Calculated properties

hexagonal Pd2Ge, (11-21)-oriented surface | RPBE | NH3 adsorption energy (RPBE): -0.49 eV
BiGaO2 [P63/mmc], (10-10) surface | RPBE | NH3 adsorption energy (RPBE): -0.42 eV